Relaxed structures from a DFT study of N on O's site near the interface of Al2O3 on Al0.25Ga0.75N(0001)

They can include metastable forms and reference structures, such as a clean host or a free molecule. Learned potentials proposed many of the starting structures, and made any amorphous part.

A periodic cell (Al71Ga56H4N76O78, charge +2, net moment 1 μB), relaxed in r2SCAN:
285
Lattice="11.4785 0 0 -0.4415 11.47 0 -0.3357 -0.4538 23.5157" pbc="T T T"
N 3.503 0.898 0.023
N 5.59 3.186 0.053
N 2.543 4.002 0.121
N 10.966 4.797 0.133
N 7.86 5.501 0.089
N 0.808 10.101 0.071
N 0.366 1.688 0.211
N 8.74 2.407 0.179
N 4.72 6.3 0.213
N 6.929 8.601 0.199
N 6.549 0.174 0.331
N 1.748 7.09 0.284
N 10.053 7.852 0.339
N 3.96 9.344 0.263
N 9.122 10.928 0.341
Al 5.186 1.463 0.737
Ga 2.19 2.185 0.729
Ga 7.367 3.727 0.707
Ga 10.492 3.011 0.769
Ga 4.331 4.476 0.773
Ga 1.238 5.263 0.808
Ga 9.589 6.009 0.822
Ga 6.55 6.772 0.788
Al 3.498 7.587 0.849
Ga 2.574 10.633 0.764
Ga 10.964 11.345 0.815
Al 8.295 0.726 0.897
Ga 0.367 8.361 0.856
Ga 8.677 9.099 0.908
Al 5.677 9.848 0.87
N 5.185 1.4 2.686
N 2.165 2.175 2.707
N 10.528 2.975 2.725
N 7.411 3.732 2.707
N 4.328 4.498 2.733
N 6.535 6.807 2.746
N 3.411 7.57 2.738
N 2.563 10.677 2.729
N 8.253 0.69 2.78
N 1.256 5.312 2.763
N 9.627 6.022 2.777
N 0.407 8.315 2.8
N 8.737 9.101 2.83
N 5.673 9.903 2.761
N 10.958 11.378 2.764
Al 3.455 0.939 3.337
Ga 5.648 3.201 3.321
Ga 2.561 3.982 3.339
Ga 4.762 6.293 3.349
Ga 3.88 9.373 3.347
Al 6.516 0.192 3.35
Ga 0.381 1.703 3.355
Ga 8.748 2.481 3.361
Ga 10.968 4.755 3.377
Ga 7.845 5.513 3.357
Al 1.698 7.055 3.372
Ga 10.085 7.817 3.38
Ga 6.963 8.588 3.405
Ga 0.822 10.122 3.395
Ga 9.176 10.899 3.4
N 6.541 0.186 5.266
N 3.422 0.901 5.261
N 0.333 1.725 5.323
N 8.799 2.479 5.339
N 5.658 3.221 5.288
N 2.561 3.982 5.296
N 10.949 4.713 5.344
N 7.827 5.553 5.318
N 4.809 6.324 5.313
N 1.685 7.047 5.274
N 10.054 7.85 5.338
N 3.857 9.394 5.308
N 7.006 8.571 5.366
N 0.845 10.133 5.35
N 9.186 10.849 5.371
Ga 8.303 0.687 5.93
Ga 5.186 1.439 5.891
Ga 2.119 2.2 5.936
Al 10.53 2.966 5.934
Ga 7.426 3.746 5.901
Ga 4.333 4.519 5.879
Ga 1.248 5.266 5.932
Ga 9.627 6.036 5.899
Al 6.542 6.816 5.898
Ga 3.446 7.589 5.913
Ga 0.368 8.333 5.929
Al 8.75 9.088 5.925
Ga 5.647 9.867 5.909
Al 2.57 10.637 5.923
Ga -0.065 -0.078 5.952
N 4.288 4.507 7.827
N 9.645 6.023 7.848
N 6.548 6.822 7.792
N 8.773 9.099 7.838
N 2.592 10.611 7.833
N -0.032 -0.052 7.931
N 5.174 1.452 7.858
N 2.083 2.234 7.926
N 10.527 2.912 7.857
N 7.451 3.714 7.872
N 1.287 5.24 7.912
N 3.457 7.631 7.877
N 0.376 8.322 7.888
N 5.604 9.876 7.877
N 8.307 0.714 7.959
Al 8.779 2.497 8.415
Ga 5.633 3.248 8.416
Ga 7.863 5.547 8.423
Ga 4.778 6.305 8.41
Ga 6.981 8.616 8.441
Ga 6.483 0.186 8.463
Ga 3.409 0.925 8.505
Al 0.362 1.692 8.524
Al 2.594 3.981 8.467
Ga 10.953 4.74 8.455
Ga 1.707 7.06 8.503
Ga 10.092 7.796 8.489
Al 3.873 9.379 8.478
Ga 0.841 10.093 8.534
Ga 9.243 10.86 8.47
N 4.797 6.282 10.337
N 8.798 2.509 10.361
N 5.599 3.275 10.359
N 2.669 3.99 10.386
N 10.925 4.707 10.415
N 7.841 5.555 10.375
N 10.094 7.771 10.445
N 6.964 8.697 10.388
N 3.887 9.425 10.385
N 6.485 0.215 10.515
N 3.395 0.888 10.485
N 0.332 1.678 10.483
N 1.723 7.041 10.491
N 0.876 10.05 10.51
N 9.23 10.886 10.507
Ga 8.302 0.708 10.647
Ga 7.368 3.762 10.854
Ga 1.265 5.216 10.894
Ga 5.124 1.539 11.045
Ga 2.12 2.237 11.041
Al 10.528 2.958 10.986
Al 4.386 4.574 10.991
Ga 6.53 6.862 10.956
Ga 3.526 7.6 10.981
Ga 8.764 9.072 11.021
Al 5.623 9.887 11.006
Ga 9.594 6 11.088
Al 2.58 10.602 11.126
Ga -0.008 -0.171 11.189
Ga 0.37 8.261 11.153
O 7.324 3.542 12.717
O 1.162 5.009 12.733
O 6.7 7.251 12.747
O 10.471 3.109 12.797
O 4.711 4.756 12.758
O 3.941 7.477 12.778
O 9.1 8.9 12.839
O 5.429 9.869 12.754
O 4.78 2.04 12.854
O 2.63 10.778 12.931
O 1.922 2.414 12.961
N 9.043 5.785 13.007
O -0.232 10.723 12.984
O 0.232 7.874 13.064
Al 8.928 3.833 13.412
Al 5.699 3.412 13.649
Al 0.603 3.529 13.627
Al 8.221 7.592 13.628
H 8.357 0.185 13.655
Al 5.391 8.232 13.72
Al 3.986 6.031 13.812
Al 0.823 6.373 13.818
Al 4.205 10.647 13.83
Al 3.356 2.151 13.993
Al 10.622 9.203 13.954
Al 1.154 11.18 14.211
O 8.542 0.924 14.253
O -0.42 5.408 14.637
O 2.409 6.183 14.66
O 5.459 0.387 14.812
O 6.99 8.521 14.777
O 4.159 3.519 14.871
O 5.139 6.727 14.918
O 4.29 9.247 14.878
O 3.019 0.739 15.042
O 0.385 0.837 14.964
O 9.547 7.568 15.02
Al 10.144 0.436 15.139
O 6.69 2.869 15.085
O 9.017 3.928 15.123
Al 9.312 5.732 15.121
O 0.729 9.673 15.137
O 9.474 10.171 15.104
Al 6.955 1.075 15.413
O 0.88 3.378 15.363
O 7.51 5.813 15.649
Al 8.006 9.535 15.874
Al 6.497 7.218 16.064
Al 7.451 4.064 16.239
Al -0.047 4.726 16.338
Al 4.426 0.761 16.393
Al 2.368 6.377 16.435
O 7.246 11.025 16.37
O 10.127 1.439 16.54
Al 0.496 1.925 16.479
Al 4.314 3.851 16.622
Al 4.027 9.025 16.575
O 2.5 8.124 16.724
Al 0.979 9.142 16.805
O 9.769 5.72 16.903
O 0.75 6.155 16.872
O 6.106 1.324 17.028
O 7.973 8.181 17.024
Al 9.634 7.507 17.052
O 3.783 2.275 17.22
O 5.293 7.926 17.241
O 5.905 4.376 17.263
O 3.259 5.13 17.304
O 10.791 8.813 17.343
O 3.922 10.654 17.296
O -0.192 3.396 17.527
O 8.477 3.714 17.705
O 1.353 1.179 17.833
Al 7.142 0.286 17.919
Al 9.592 2.381 17.92
O 1.562 9.8 18.392
O 8.493 1.086 18.609
Al 9.078 5.229 18.617
O 9.718 7.138 18.923
Al 3.434 2.285 18.965
Al 5.061 7.58 18.977
Al 1.496 -0.067 19.067
Al 5.913 4.561 19.085
Al 10.268 9.223 19.054
O 5.878 10.71 19.077
O 2.136 3.552 19.217
O 8.658 10.028 19.214
Al 4.056 10.571 19.219
O -0.65 10.919 19.248
Al 0.288 3.346 19.323
Al 2.913 5.228 19.256
O 4.65 5.908 19.319
O 3.735 8.728 19.266
O 3.364 0.541 19.439
O 10.549 2.055 19.436
O 1.682 6.563 19.365
O 10.668 4.843 19.484
Al 9.827 0.395 19.581
O 4.885 3.183 19.591
O 7.537 5.14 19.608
Al 1.942 8.37 19.551
Al -0.173 6.573 19.727
Al 7.086 9.621 19.74
O 6.499 8.017 19.816
O 0.126 8.422 19.985
O 1.582 -0.331 21.028
O 0.546 3.509 21.212
O 3.042 5.037 21.175
O 3.972 10.544 21.179
O 9.292 0.538 21.304
O 6.732 1.978 21.259
O 3.418 2.206 21.396
O 2.053 8.594 21.366
Al 5.267 2.858 21.492
O 8.943 3.77 21.485
O 5.804 4.69 21.457
O 10.813 6.274 21.475
O 7.216 9.693 21.51
Al 3.169 0.378 21.565
Al 7.598 5.057 21.553
O 8.019 6.851 21.625
O 4.82 7.565 21.599
O 10.008 9.201 21.614
Al 0.479 9.535 21.64
Al 10.603 4.454 21.738
Al 8.348 2.043 21.802
Al 2.238 3.552 21.755
Al 6.625 7.999 21.768
Al 4.466 5.818 21.861
Al 3.675 8.935 21.913
Al 9.632 7.462 22.027
Al 8.738 10.401 22.037
H 0.022 1.211 22.705
H 6.249 -0.294 22.82
H 1.378 6.661 22.778

A periodic cell (Al71Ga56H4N76O78, charge +4, net moment 1 μB), relaxed in r2SCAN:
285
Lattice="11.4785 0 0 -0.4415 11.47 0 -0.3357 -0.4538 23.5157" pbc="T T T"
N 3.467 0.868 0.031
N 5.541 3.171 0.032
N 2.498 4 0.137
N 10.918 4.79 0.144
N 7.801 5.485 0.058
N 0.776 10.074 0.071
N 0.335 1.677 0.2
N 8.7 2.4 0.165
N 4.681 6.283 0.2
N 6.89 8.587 0.178
N 6.514 0.16 0.314
N 1.708 7.074 0.289
N 10.002 7.837 0.343
N 3.918 9.318 0.255
N 9.088 10.917 0.333
Al 5.151 1.442 0.734
Ga 2.162 2.17 0.728
Ga 7.321 3.712 0.694
Ga 10.457 2.994 0.764
Ga 4.291 4.464 0.775
Ga 1.196 5.255 0.825
Ga 9.534 5.997 0.823
Ga 6.507 6.766 0.78
Ga 2.542 10.61 0.774
Ga 10.934 11.332 0.804
Al 8.26 0.715 0.884
Al 3.461 7.57 0.856
Ga 0.325 8.341 0.86
Ga 8.633 9.094 0.908
Al 5.639 9.834 0.856
N 5.175 1.387 2.675
N 2.158 2.16 2.701
N 10.518 2.96 2.714
N 7.395 3.72 2.686
N 4.321 4.484 2.726
N 6.525 6.789 2.734
N 3.406 7.549 2.74
N 5.661 9.883 2.744
N 2.556 10.657 2.73
N 10.954 11.363 2.746
N 8.242 0.675 2.76
N 1.243 5.296 2.771
N 9.61 6.004 2.772
N 0.394 8.296 2.798
N 8.725 9.083 2.822
Al 6.509 0.172 3.342
Al 3.452 0.92 3.341
Ga 5.64 3.179 3.327
Ga 2.558 3.959 3.346
Ga 0.379 1.683 3.355
Ga 8.739 2.461 3.352
Ga 10.958 4.734 3.388
Ga 7.834 5.492 3.365
Ga 4.758 6.273 3.362
Al 1.695 7.038 3.381
Ga 10.075 7.8 3.387
Ga 6.954 8.573 3.405
Ga 3.878 9.352 3.356
Ga 0.816 10.106 3.397
Ga 9.173 10.887 3.388
N 6.552 0.171 5.24
N 3.441 0.891 5.259
N 0.357 1.709 5.31
N 8.813 2.466 5.303
N 5.677 3.208 5.28
N 2.588 3.967 5.294
N 10.967 4.697 5.348
N 7.846 5.537 5.318
N 4.827 6.305 5.318
N 1.707 7.031 5.274
N 10.072 7.83 5.341
N 3.873 9.375 5.306
N 0.862 10.118 5.34
N 9.207 10.836 5.337
N 7.019 8.557 5.352
Ga 8.317 0.673 5.916
Ga 5.213 1.424 5.903
Ga 2.141 2.189 5.947
Al 10.539 2.938 5.927
Ga 7.45 3.723 5.909
Ga 4.357 4.502 5.904
Ga 1.275 5.253 5.934
Ga 9.643 6.02 5.92
Al 6.563 6.808 5.906
Ga 3.464 7.576 5.929
Ga 0.395 8.321 5.927
Al 8.765 9.088 5.915
Ga 5.665 9.864 5.912
Al 2.588 10.627 5.925
Ga -0.053 -0.093 5.952
N 10.56 2.871 7.831
N 6.593 6.812 7.794
N 8.809 9.105 7.812
N 2.633 10.603 7.826
N 0.01 -0.069 7.912
N 8.347 0.699 7.874
N 5.234 1.444 7.853
N 2.136 2.233 7.934
N 7.506 3.69 7.862
N 4.342 4.488 7.854
N 1.344 5.222 7.905
N 9.692 6.002 7.883
N 3.492 7.614 7.892
N 0.436 8.307 7.879
N 5.647 9.87 7.86
Al 8.813 2.435 8.449
Ga 5.707 3.227 8.443
Ga 11.027 4.669 8.412
Ga 7.881 5.512 8.422
Ga 4.828 6.295 8.42
Ga 10.137 7.828 8.432
Ga 7.025 8.622 8.432
Ga 6.573 0.183 8.492
Ga 3.478 0.914 8.495
Al 0.41 1.673 8.506
Al 2.647 3.976 8.499
Ga 1.745 7.031 8.523
Al 3.924 9.377 8.472
Ga 0.884 10.087 8.527
Ga 9.257 10.889 8.485
N 8.854 2.451 10.343
N 4.873 6.28 10.347
N 5.722 3.275 10.391
N 11.023 4.621 10.372
N 7.898 5.544 10.399
N 10.171 7.797 10.4
N 7.028 8.714 10.378
N 3.941 9.419 10.371
N 9.301 10.888 10.44
N 6.554 0.2 10.451
N 3.485 0.887 10.473
N 0.414 1.669 10.454
N 2.736 4.004 10.453
N 1.77 6.997 10.541
N 0.941 10.038 10.506
Ga 9.725 5.986 10.717
Ga 7.522 3.712 10.934
Ga 5.243 1.51 11.012
Ga 2.199 2.207 10.993
Al 10.549 2.882 10.988
Al 4.503 4.562 10.989
Ga 1.293 5.18 10.989
Ga 6.602 6.897 10.956
Ga 3.591 7.606 10.953
Ga 8.839 9.114 10.969
Al 5.674 9.923 11
Ga 0.033 -0.164 11.124
Ga 8.357 0.671 11.08
Ga 0.437 8.259 11.147
Al 2.646 10.604 11.11
H 8.346 0.646 12.618
O 9.628 5.506 12.655
O 6.721 7.428 12.735
O 4.043 7.532 12.738
O 10.547 2.802 12.817
O 7.554 3.492 12.828
O 4.926 4.766 12.756
O 9.236 8.98 12.818
O 5.422 9.966 12.756
O 4.943 2.044 12.852
O 0.885 4.968 12.886
O 2.675 10.823 12.908
O 2.055 2.371 12.951
O -0.141 10.843 12.961
O 0.282 7.893 13.107
N 8.832 6.076 13.402
Al 0.65 3.298 13.572
Al 5.868 3.424 13.644
Al 8.172 7.886 13.639
Al 4.226 6.085 13.727
Al 5.389 8.373 13.708
Al 8.998 2.958 13.81
Al 3.519 2.144 13.942
Al 0.985 6.437 13.872
Al 10.74 9.371 13.863
Al 4.239 10.774 13.858
Al 1.689 -0.221 14.166
O 2.655 6.167 14.486
O 8.797 1.39 14.657
O 6.989 8.675 14.81
O 5.617 0.456 14.851
O 4.268 3.493 14.878
O 5.281 6.825 14.875
O 4.253 9.328 14.885
O 3.181 0.71 14.977
O 9.717 4.134 15.004
O 0.503 0.858 15.058
O 6.9 3.029 15.137
O 9.375 7.448 15.087
O 0.754 9.745 15.099
O 9.521 10.198 15.113
Al 10.232 0.469 15.261
O 0.816 3.374 15.319
Al 8.95 5.694 15.311
Al 7.132 1.141 15.449
O 0.509 6.088 15.62
Al 8.027 9.64 15.911
O 7.35 5.695 16.028
Al -0.33 4.541 16.143
Al 6.479 7.314 16.117
Al 2.221 6.341 16.19
Al 4.532 0.791 16.379
O 7.316 11.119 16.44
Al 0.588 1.935 16.588
Al 4.088 3.861 16.615
Al 7.066 3.992 16.613
Al 3.93 9.032 16.567
O 2.359 8.057 16.655
O 10.351 1.284 16.799
Al 0.926 9.2 16.755
O 9.821 5.739 16.943
O 6.178 1.459 17.042
O 7.93 8.247 17.037
Al 9.567 7.52 17.075
O 3.722 2.241 17.171
O 2.95 5.124 17.205
O 5.206 7.942 17.235
O 10.778 8.769 17.326
O 3.925 10.684 17.292
O 5.592 4.335 17.448
O -0.185 3.45 17.532
O 8.479 3.699 17.639
Al 7.126 0.353 17.971
O 1.477 1.337 18.041
Al 9.604 2.369 17.959
O 1.509 9.827 18.336
Al 9.001 5.235 18.641
O 8.462 1.152 18.674
Al 3.214 2.217 18.881
O 9.618 7.152 18.928
Al 4.971 7.582 18.968
Al 10.238 9.27 19.032
Al 1.49 -0.076 19.136
O 5.86 10.73 19.08
O 2.052 3.606 19.219
Al 2.758 5.265 19.246
O 1.495 6.575 19.176
O 3.648 8.74 19.21
O 8.63 10.053 19.19
Al 4.044 10.573 19.235
O -0.672 10.958 19.198
Al 5.704 4.544 19.286
O 4.466 5.928 19.283
Al 0.234 3.393 19.361
O 3.346 0.504 19.497
O 10.532 2.089 19.478
O 10.581 4.865 19.49
Al 1.862 8.382 19.5
Al 9.808 0.42 19.596
O 4.698 3.106 19.636
O 7.431 5.093 19.565
Al 7.059 9.603 19.71
Al -0.296 6.602 19.759
O 6.429 8.01 19.777
O 0.061 8.446 19.967
O 1.54 -0.381 21.036
O 6.672 2 21.244
O 0.483 3.546 21.228
O 2.912 5.093 21.175
O 3.936 10.504 21.191
O 9.252 0.534 21.305
O 5.702 4.694 21.348
O 2.002 8.531 21.325
O 3.298 2.181 21.465
Al 5.15 2.787 21.477
O 8.886 3.775 21.472
Al 7.531 5.039 21.542
O 10.75 6.288 21.49
O 7.19 9.668 21.479
Al 3.126 0.351 21.579
O 7.958 6.832 21.591
O 4.765 7.551 21.566
O 9.963 9.191 21.615
Al 6.57 7.989 21.748
Al 0.434 9.493 21.655
Al 8.293 2.041 21.788
Al 2.171 3.564 21.774
Al 10.537 4.462 21.766
Al 4.37 5.822 21.856
Al 3.612 8.904 21.912
Al 9.555 7.463 22.04
Al 8.694 10.394 22.033
H -0.008 1.204 22.693
H 6.208 -0.312 22.803
H 1.345 6.638 22.784

A periodic cell (Al71Ga56H4N76O78, charge +3, net moment 2 μB), relaxed in r2SCAN:
285
Lattice="11.4785 0 0 -0.4415 11.47 0 -0.3357 -0.4538 23.5157" pbc="T T T"
N 3.471 0.867 0.032
N 5.545 3.17 0.028
N 2.5 3.999 0.142
N 7.803 5.485 0.057
N 0.777 10.072 0.071
N 0.34 1.674 0.203
N 8.704 2.397 0.165
N 10.922 4.787 0.155
N 4.682 6.282 0.204
N 6.89 8.587 0.177
N 6.518 0.158 0.316
N 1.71 7.071 0.293
N 10.004 7.835 0.343
N 3.921 9.315 0.259
N 9.091 10.914 0.334
Al 5.156 1.442 0.74
Ga 2.165 2.169 0.738
Ga 7.327 3.709 0.703
Ga 10.461 2.989 0.775
Ga 4.295 4.458 0.783
Ga 1.2 5.251 0.838
Ga 9.537 5.993 0.833
Ga 6.511 6.762 0.787
Ga 2.544 10.608 0.782
Ga 10.937 11.331 0.812
Al 8.265 0.713 0.89
Al 3.462 7.565 0.864
Ga 0.328 8.337 0.867
Ga 8.637 9.09 0.915
Al 5.642 9.832 0.863
N 5.177 1.388 2.676
N 2.161 2.159 2.706
N 10.521 2.958 2.72
N 7.397 3.721 2.69
N 4.322 4.483 2.731
N 6.523 6.79 2.738
N 3.403 7.55 2.744
N 5.66 9.885 2.748
N 2.557 10.658 2.733
N 10.954 11.361 2.75
N 8.242 0.675 2.763
N 1.243 5.295 2.78
N 9.609 6.003 2.777
N 0.394 8.294 2.802
N 8.724 9.083 2.826
Al 6.509 0.174 3.342
Al 3.453 0.923 3.342
Ga 5.643 3.185 3.327
Ga 2.559 3.964 3.349
Ga 0.378 1.685 3.355
Ga 8.738 2.465 3.351
Ga 10.954 4.737 3.388
Ga 7.831 5.495 3.366
Ga 4.756 6.275 3.363
Al 1.692 7.038 3.382
Ga 10.071 7.799 3.389
Ga 6.952 8.573 3.407
Ga 3.876 9.353 3.357
Ga 0.814 10.106 3.398
Ga 9.17 10.887 3.39
N 6.553 0.169 5.243
N 3.443 0.889 5.262
N 0.357 1.708 5.314
N 8.814 2.465 5.307
N 5.678 3.208 5.286
N 2.588 3.966 5.301
N 7.844 5.537 5.324
N 4.827 6.305 5.324
N 1.708 7.03 5.277
N 10.071 7.829 5.347
N 3.874 9.375 5.311
N 0.863 10.117 5.344
N 9.207 10.834 5.341
N 10.965 4.696 5.354
N 7.019 8.555 5.357
Ga -0.051 -0.096 5.948
Ga 8.32 0.67 5.912
Ga 5.216 1.422 5.898
Ga 2.143 2.186 5.941
Al 10.54 2.935 5.921
Ga 7.452 3.719 5.904
Ga 4.36 4.498 5.9
Ga 1.277 5.249 5.927
Ga 9.643 6.016 5.915
Al 6.564 6.804 5.904
Ga 3.467 7.573 5.926
Ga 0.397 8.319 5.921
Al 8.766 9.084 5.912
Ga 5.668 9.861 5.91
Al 2.59 10.624 5.92
N 10.56 2.87 7.832
N 6.593 6.811 7.798
N 8.806 9.103 7.813
N 2.633 10.602 7.827
N 0.008 -0.07 7.916
N 8.347 0.696 7.876
N 5.233 1.442 7.855
N 2.134 2.232 7.938
N 7.505 3.688 7.865
N 4.342 4.489 7.857
N 1.345 5.221 7.907
N 9.69 6 7.889
N 3.494 7.614 7.897
N 0.436 8.306 7.879
N 5.647 9.868 7.865
Al 8.811 2.432 8.441
Ga 5.704 3.226 8.435
Ga 11.028 4.668 8.4
Ga 7.877 5.509 8.417
Ga 4.828 6.294 8.417
Ga 10.136 7.828 8.423
Ga 7.023 8.62 8.429
Ga 6.573 0.182 8.487
Ga 3.476 0.913 8.488
Al 0.407 1.671 8.501
Al 2.647 3.975 8.491
Ga 1.745 7.031 8.515
Al 3.924 9.377 8.468
Ga 0.883 10.087 8.52
Ga 9.255 10.885 8.481
N 8.854 2.444 10.338
N 5.718 3.271 10.389
N 11.026 4.62 10.371
N 7.899 5.537 10.406
N 4.879 6.279 10.351
N 10.174 7.791 10.393
N 7.027 8.71 10.381
N 3.942 9.42 10.373
N 9.299 10.876 10.443
N 6.554 0.198 10.454
N 3.482 0.884 10.472
N 0.409 1.669 10.458
N 2.738 4 10.452
N 1.775 6.997 10.541
N 0.941 10.037 10.505
Ga 9.725 5.975 10.693
Ga 7.519 3.703 10.922
Ga 3.595 7.605 10.946
Ga 5.241 1.507 11.004
Ga 2.196 2.205 10.986
Al 10.544 2.885 10.98
Al 4.504 4.56 10.984
Ga 1.298 5.179 10.979
Ga 6.61 6.895 10.963
Ga 8.84 9.099 10.972
Al 5.676 9.922 10.998
Ga 0.031 -0.169 11.117
Ga 8.36 0.665 11.076
Ga 0.438 8.257 11.139
Al 2.645 10.603 11.106
H 8.361 0.634 12.616
O 9.748 5.766 12.699
O 6.75 7.45 12.743
O 4.066 7.535 12.732
O 10.526 2.842 12.813
O 7.538 3.436 12.809
O 4.927 4.764 12.758
O 9.249 8.928 12.824
O 5.424 9.972 12.758
O 4.93 2.037 12.851
O 0.912 4.964 12.878
O 2.672 10.825 12.909
O 2.044 2.361 12.952
O -0.15 10.842 12.961
O 0.314 7.913 13.107
N 8.662 5.888 13.303
Al 0.645 3.305 13.56
Al 5.861 3.413 13.636
Al 4.23 6.09 13.723
Al 8.178 7.884 13.693
Al 5.396 8.38 13.709
Al 8.976 2.953 13.811
Al 3.509 2.141 13.94
Al 0.981 6.436 13.858
Al 10.748 9.362 13.859
Al 4.237 10.777 13.857
Al 1.684 -0.219 14.163
O 2.656 6.18 14.477
O 8.794 1.39 14.662
O 6.983 8.687 14.829
O 5.614 0.459 14.854
O 4.265 3.484 14.879
O 5.285 6.829 14.873
O 4.252 9.33 14.887
O 3.174 0.712 14.982
O 9.702 4.16 14.981
O 0.496 0.859 15.054
O 6.904 3.035 15.133
O 9.371 7.447 15.093
O 0.749 9.751 15.103
O 9.511 10.194 15.11
Al 10.229 0.465 15.26
O 0.796 3.374 15.308
Al 8.951 5.721 15.295
Al 7.127 1.144 15.455
O 0.509 6.087 15.61
Al 8.024 9.647 15.93
O 7.352 5.704 16.015
Al -0.339 4.547 16.137
Al 6.472 7.319 16.127
Al 2.22 6.343 16.181
Al 4.525 0.793 16.382
O 7.313 11.127 16.449
Al 0.582 1.934 16.585
Al 4.09 3.861 16.616
Al 7.071 4.003 16.606
Al 3.924 9.034 16.569
O 2.353 8.059 16.651
O 10.345 1.281 16.797
Al 0.921 9.203 16.758
O 9.818 5.746 16.934
O 6.174 1.464 17.044
Al 9.559 7.529 17.066
O 7.918 8.252 17.052
O 3.721 2.244 17.177
O 2.952 5.127 17.193
O 5.196 7.941 17.238
O 10.771 8.776 17.325
O 3.924 10.685 17.292
O 5.596 4.338 17.445
O -0.19 3.448 17.522
O 8.483 3.702 17.629
Al 7.123 0.363 17.979
O 1.469 1.33 18.031
Al 9.606 2.372 17.958
O 1.507 9.827 18.337
Al 9.003 5.241 18.637
O 8.463 1.16 18.676
Al 3.223 2.223 18.894
O 9.618 7.159 18.923
Al 4.967 7.583 18.974
Al 10.232 9.265 19.041
Al 1.488 -0.075 19.136
O 5.858 10.733 19.082
O 2.051 3.609 19.204
O 1.5 6.576 19.177
O 3.646 8.742 19.205
O 8.626 10.057 19.18
Al 4.041 10.574 19.241
O -0.673 10.955 19.203
Al 5.71 4.546 19.291
Al 2.761 5.264 19.252
O 4.467 5.927 19.274
Al 0.234 3.401 19.359
O 3.344 0.505 19.49
O 10.537 2.091 19.474
O 10.589 4.873 19.464
Al 1.861 8.383 19.503
Al 9.809 0.422 19.597
O 4.704 3.108 19.637
O 7.437 5.094 19.558
Al 7.059 9.604 19.71
Al -0.295 6.601 19.757
O 6.429 8.012 19.774
O 0.063 8.442 19.965
O 1.542 -0.382 21.034
O 6.683 2.01 21.23
O 0.488 3.559 21.222
O 2.919 5.088 21.173
O 3.933 10.503 21.189
O 9.253 0.532 21.303
O 5.707 4.7 21.343
O 2.004 8.533 21.324
O 3.294 2.181 21.454
Al 5.16 2.788 21.491
O 8.896 3.777 21.47
O 10.746 6.281 21.484
O 7.193 9.668 21.477
Al 3.124 0.351 21.592
Al 7.537 5.039 21.556
O 7.96 6.833 21.587
O 4.764 7.55 21.559
O 9.962 9.189 21.605
Al 0.436 9.494 21.663
Al 8.297 2.042 21.796
Al 2.172 3.565 21.789
Al 10.543 4.46 21.792
Al 6.572 7.99 21.757
Al 4.372 5.821 21.868
Al 3.613 8.904 21.921
Al 9.556 7.46 22.046
Al 8.696 10.394 22.038
H -0.003 1.199 22.697
H 6.213 -0.315 22.806
H 1.347 6.633 22.788
